Simulation summary

| Compound | System | Method | Remark | Result |
|---|---|---|---|---|
| Si(100)-(2×1), with one H on each dimer atom | band of the rock of CH3 bonded to C (mixed with the C-C stretch of CH3 bonded to C; the higher in wavenumber of 2 such; one mode per cell) at the reacting site after the step Si-H* + Hf(NEtMe)4 → Si-NEtMe* + HfH(NEtMe)3, 1.2 nm² cell | PBEsol | the product may have lower forms | ω_harm 1052 1/cm |
| hydroxylated α-cristobalite SiO2(101) (single silanols, 4.9 OH/nm²) | band of the O-H stretch of OH bonded to Si (2 modes per cell) at the reacting site before the step Mo(CO)6 → Mo(CO)5* + CO, 1.6 nm² cell | r²SCAN+rVV10 | such values missed their lab check in r2SCAN+rVV10 | harmonic freq. (intensity-weighted avg.) 3773 1/cm; anharmonic vibrational frequency in the Morse approximation 3582 1/cm; harmonic frequency of the deuterated isotopologue (D replacing H) 2748 1/cm |